Q: What does HSE06-D3(BJ) on r2SCAN+rVV10 geometries give for one H2 molecule on free-standing monolayer h-BN with a ten-atom hole (two fused rings) whose 8 rim atoms each carry one H (the relaxed defect's two sides differ, and one is called the upper) (remark: r2SCAN+rVV10 missed its lab check on the few such cases measured)?
A: The adsorption energy (in its physisorption well on the upper side, negative if bound) is -0.063 eV.

Task: estimate the r2SCAN result for a N(Si) center in zinc-blende SiGe (F-43m) (ordered compound, not a random alloy, M_tot(q = 0) = 1 μB, M_tot(q = -1) = 0 μB, q = -1 in a local, not global, energy minimum) (remark: the same atoms are lower as another defect; this method missed its lab check).
Answer: (0/1-) CTL above the VBM 0.59 eV and (0/1-) CTL below the CBM 0.18 eV